First-principles data

vdW-DF2 run on AlMe3 adsorbed on bare IrO2(110), coverage 0.83 per nm², intact (remark: the same calculation in r2SCAN+rVV10 missed its lab check; the thin slab distorts; at best metastable, as a reacted form is lower in r2SCAN+rVV10) finished: adsorption energy (against half a free Al2Me6 molecule) = -1.12 eV
RPBE-D3//r²SCAN+rVV10 run on AlMe2Cl adsorbed on hydroxylated α-Al2O3(1-102), with 4.1 terminal OH and 4.1 bridging OH per nm², coverage 0.82 per nm², intact (remark: not checked against measurements) finished: adsorption energy (against half a free [AlMe2Cl]2 molecule) = -1.46 eV
ωB97M-V//r²SCAN+rVV10 run on AlCl3 adsorbed on monolayer MoSe2 (freestanding), coverage 0.66 per nm², intact (remark: not checked against measurements) finished: adsorption energy (against half a free Al2Cl6 molecule) = -0.16 eV
HSE06-D3(BJ)//r²SCAN+rVV10 run on H/InP(001)-(2×2), reaction GaCl(g) → GaCl* (adsorption of a growth species), one H on each dimer, 1.39 nm² cell (remark: not checked against measurements) finished: adsorption energy (negative if bound) = -1.05 eV
HSE06-D3//r²SCAN+rVV10 run on AlMe3 adsorbed on bare monoclinic WO3(001), coverage 0.92 per nm², intact (remark: not checked against measurements; the gap nearly closes, so it's sensitive to the cell and method; at best metastable, as a reacted form is lower in r2SCAN+rVV10) finished: adsorption energy (against half a free Al2Me6 molecule) = -0.57 eV
r²SCAN+rVV10 on rescaled rev-vdW-DF2 geometries run on Si* on Ru(10-10), 1.4 Si atoms/nm², most stable site (remark: the same calculation in rev-vdW-DF2 missed its lab check on pure metals) finished: adsorption energy (Si taken from solid Si, negative if exothermic) = -1.60 eV
RPBE-D3(0) on r²SCAN+rVV10 geometries run on one He atom on free-standing graphene with a six-atom hole (one ring) (remark: r2SCAN+rVV10 missed its lab check on the few such cases measured) finished: adsorption energy (in its physisorption well, negative if bound) = -0.028 eV
BEEF-vdW on rescaled rev-vdW-DF2 geometries run on atomic B on the ferromagnetic Co(0001) surface, 2.1 B atoms/nm², most stable site (remark: the same calculation in rev-vdW-DF2 missed its lab check on pure metals) finished: adsorption energy (B taken from gaseous BH3 minus 3/2 H2, negative if exothermic) = -0.09 eV